Compound  Symmetry  Functional  Remark  Crystal density [g cm⁻³]  Mean nearest-neighbor separation [Å]  Cell length a [Å]  b [Å]  c-axis lattice parameter [Å]  Mn-site bond length averaged over the 12 nearest neighbours [Å]
intermetallic MnCo3Pd  Imm2  DFT (PBEsol)  doubtful  10.00  2.409  2.527  3.465  12.82  2.470